Q: What does LDA give for In2GaNAs2 in Imm2 (+2.4% biaxial strain in the (010) plane)?
A: The volume is 21.7 Å³ per atom.